Computed values

## AlN (P63mc), O interstitial at the perfect 1/3⟨11-20⟩(0001) screw dislocation, Burgers vector 1/3⟨11-20⟩, line along ⟨11-20⟩, core structure: shuffle set, in the middle of a six-membered ring, one defect per 12.4 Å of line
DFT (r2SCAN) results
distance from O to its nearest atom (in the bulk, charge 0): 1.47 Å
Löwdin charge of O (in the bulk, charge 0): -0.52 e
relaxation volume (in the bulk, charge 0): 9.2 Å³